Simulation summary

Li2Y2FeS5 (C2/m) by r2SCAN meta-GGA → formation energy per atom -1.75 eV per atom
BaSc₂O₄ (Fd3̄m) by r2SCAN meta-GGA → formation energy per atom -3.50 eV per atom
Fe₃PdSb₄ (P6₃/mmc) by DFT (PBEsol) → formation energy per atom -0.13 eV per atom
cadmium pyroantimonate (P3₁21) by r2SCAN meta-GGA → formation energy per atom -1.52 eV per atom
In₂W₂N₃ (P6₃/mmc), NM calculation by r2SCAN meta-GGA → formation energy per atom -0.34 eV per atom
Hf2Ta3Sn4 (Fmmm), no spin by r2SCAN meta-GGA → formation energy per atom -0.12 eV per atom
MgNb₂N₄ (Ima2) by r2SCAN meta-GGA → formation energy per atom -1.13 eV per atom
LaAgSb2O5 (P21) by r2SCAN+rVV10 → formation energy per atom -1.96 eV per atom